{"compound": "α-cristobalite SiO2(101) at a coverage of 4.9 F/nm²", "system": "one impact of a neutral 25 eV Ar atom, incident along the surface normal, aim point 0.1 Å from the topmost Si, trajectory 0.72 Å from F (1.3 Å above the top) and 0.10 Å from Si (0.1 Å below the top), T = 0 K", "method": "r2SCAN molecular dynamics", "remark": "not checked against measurements; one trajectory, not a mean", "count of broken slab bonds among the remaining atoms after relaxation": 1, "new-bond count of the slab between retained atoms, after relaxing": 2}
{"compound": "adsorbate-free Cu(111)", "system": "one impact of a neutral 25 eV F atom, θ = 0°, trajectory passing 0.71 Å from one outermost Cu and 1.90 Å from a second outermost Cu, substrate at 0 K", "method": "RPBE molecular dynamics", "remark": "not checked against measurements; one trajectory, not a mean", "number of slab bonds that remain broken": 0.00}